With LDA, we obtain for As2SeSBr2 (Pm, monoclinic) a mixing energy relative to AsSeBr and AsSBr in the P21/m structure of 1.712 meV atom⁻¹ and a highest zone-center phonon frequency of the computed cell of 315.6 cm-1.